{"formula": "monolayer CuInP₂S₆ in the CuInP₂S₆-type structure", "case": "at -1% biaxial strain, in a form with the mobile ion in the middle plane, moved towards the phosphorus, on the polar form's lattice", "xc": "DFT (r2SCAN)", "remark": "not checked against measurements", "energy relative to the polar form [meV per 10-atom cell]": 273.26}